According to DD-PBE0 on HSE06 geometries, a defect pair of oxygen-site carbon and hafnium-site calcium in monoclinic HfO2 (charge -1, spin 1/2, on the O site with 3 Hf at a mean 2.08 Å, about C1 symmetry, nucleus: Hf with 6 O at 2.03 to 2.28 Å and 1 C at 2.22 Å, 2.22 Å from the atom with the most spin) has an atomic spin population (Voronoi partitioning) of 0.015 electrons.